According to rev-vdW-DF2, Al_3 on bare Ge(100)-p(2×2) featuring buckled surface dimers, no passivation (putative global minimum, unreacted with the surface) (remark: the same calculation in r2SCAN+rVV10 missed its lab check; may include a change of the surface itself; the intact adatom is only metastable) has an energy gain per atom on clustering of isolated adatoms (positive if clustering is favourable) of 0.54 eV and an energy required to detach a single atom from the cluster onto the bare surface as an isolated adatom of 0.36 eV.
According to ωB97M-V/SMD//B3LYP-D4 with no outer waters, [Sn(C2H3O2)(OH)4(H2O)]⁻ in aqueous solution (octahedral, singlet, ligand bound by 1 carboxyl O; ligand, in any protonation state: acetate) has a net atomic charge of tin from intrinsic atomic orbitals of 1.93 e, an IAO charge on the ethanoate ligand of -0.60 e, an average IAO charge per hydroxide ligand of -0.60 e, a total IAO partial charge of the H₂O ligand of 0.07 e and an IAO charge on the most positive H of 0.424 e.
According to r2SCAN on r2SCAN+rVV10 geometries, a C atom (in C2H6GaO; bonded to 3 H and C) of the adsorbed product of the step O-GaEt2* + H2O → O-GaEt(OH)* + C2H6 (earlier: GaEt3 binds at O-H and loses Et as C2H6) on hydroxylated rutile SnO2(110) (OH_t 4.7 nm⁻², OH_br 4.7 nm⁻²) (surface coverage 0.78 nm⁻²) (remark: the product may have lower forms) has a ground-state Bader charge of C of 0.06 e, a Q_Bader of C (final state, incl. core-hole charge) of -1.06 e and a Bader electron gain ΔN of the adsorbate in response to core ionization (overestimates the transferred charge) of 0.12.
At the r2SCAN on r2SCAN+rVV10 geometries level, reacted WCl5 (split into Cl3W (on Si) and 2 × Cl (on Si)) on clean Si(100)-p(2×2) with buckled dimers (surface coverage 0.85 nm⁻²) (remark: other products may be lower) shows an adsorbate-induced vacuum level shift relative to the adsorbate-free surface of 0.17 eV.
According to DD-r2SCAN, N_O–V_O in zircon-type ZrSiO4 (lowest-energy configuration for each charge state) (remark: not checked against measurements) has a relaxation volume for q = -1, EF at the VBM of -0.3 Å³, a trace of the relaxation volume tensor for q = -1, EF at the CBM of -4.6 Å³, a ∂E^f/∂ε_biax, (001) plane, tensile ε > 0, q = -1, EF = VBM of -10 meV/%, a minimum ∂E_form/∂ε over orientations, uniaxial tension along [100] with lateral relaxation, charge state -1, Fermi level at Ev of -16 meV/% and a strain coefficient of the formation energy (tension positive) for uniaxial loading along [100] with free lateral relaxation, most positive over orientations, charge -1, Fermi level at EV of 7 meV/%.
At the HSE06 level, Hf_Si–Sn_Si in α-quartz SiO2 [P3221, #154] (charge +1, spin 1/2, about C1 symmetry, nucleus: O with 1 Sn at 2.01 Å and 1 Hf at 2.28 Å, with the most spin) shows a Fermi contact hyperfine coupling a_iso of ¹⁷O of -44.3 MHz, an anisotropic part b of the ¹⁷O hyperfine interaction (A∥ = a_iso + 2b) of -134 MHz, an e²qQ/h for ¹⁷O of -13.8 MHz, a ηQ of 0.78, a local spin population from Voronoi analysis of 0.925 electrons and a l = 0 projected spin population in the atom's PAW sphere of 0.012 electrons.
According to PBEsol on HSE06 geometries, Re_Si in zinc-blende Si0.5Ge0.5 (an ordered alloy, charge +1, spin 1, about Td symmetry, nucleus: Ge with 3 Si at 2.41 Å and 1 Re at 2.46 Å, 2.46 Å from the atom with the most spin, mean of 4 alike) (remark: another electronic state than HSE06's; not a gapped ground state in this method) has a local spin population from Voronoi analysis of 0.006 electrons.
According to r2SCAN+rVV10, m-phase Hf0.75Zr0.25O2 (P21/c) with a titanium content of 3.12% of all cations (0 GPa, Hf23Zr8TiO64 quasirandom supercell, single configuration) has an effective coordination number around O of 3.4 and a mean bond length around O of 2.126 Å.